Computed values

Ac2 O4 (C2/m, monoclinic) | r2SCAN | distance to the next valence band: 0.16 eV
Au1 K2 O1 Tl1 (P2₁/m, monoclinic) | r2SCAN+rVV10 | volume: 27.6 Å³ per atom